- chlorinated (-111)-oriented slab of monoclinic HfO2 with 9.2 × 10¹⁴ chlorine atoms per cm², reaction Hf(OCH3)* + Cl* + CH3OH(g) → Hf(OCH3)2* + HCl(g) at a top Hf atom (originally bonded to 4 O and 3 Cl), 1.31 nm² supercell: r2SCAN+rVV10 (remark: not checked against measurements; includes the strain of a crowded layer; may include a rearrangement of the surface) reaction energy of the ligand's uptake -0.34 eV
- α-AlF3(01-12) with one added AlF3 unit, reaction Al(acac)2* + F* + Hacac(g) → Al(acac)3* + HF(g) at the added Al atom (originally bonded to 5 F), 1.92 nm² cell: rev-vdW-DF2//r2SCAN+rVV10 (remark: not checked against measurements; a state may be metastable; crowded by its periodic images) reaction energy of the ligand's uptake 0.05 eV
- GaF3 (amorphous), reaction Ga* + F* + Hacac(g) → Ga(acac)* + HF(g) at a top Ga atom (originally bonded to 5 F), 1.39 nm² supercell: rev-vdW-DF2//r2SCAN+rVV10 (remark: not checked against measurements; one site of one small amorphous model) reaction energy of the ligand's uptake -0.84 eV
- (111)-oriented bixbyite In2O3 with a clean surface, reaction InCl3* + DME(g) → InCl3(DME)* (DME = 1,2-dimethoxyethane) at a top In atom (originally bonded to 5 O), 1.78 nm² supercell: RPBE//r2SCAN+rVV10 (remark: not checked against measurements; a state may be metastable; the last uptake includes an O atom's return to its site) reaction energy of the ligand's uptake -0.38 eV